compound & case & method & remark & core-level In 3d binding-energy shift (relative to its element's mean in the defect-free film) [eV] \\
\hline
glassy InGaZnO4 & In atom (with a share of the trapped electrons; neighbours O at 2.11, 2.15 and 2.18 Å; nearest metal In at 2.84 Å; 1.31 Å from the defect) at an O vacancy (charge 0; the missing O was bonded to 3 In and 1 Zn; nearest metals In at 1.3 Å, In at 2.1 Å, Zn at 2.2 Å, In at 2.9 Å and Ga at 3.0 Å) & LAK ΔSCF on r2SCAN geometries & not checked against measurements; a learned potential made the glass & 0.00 \\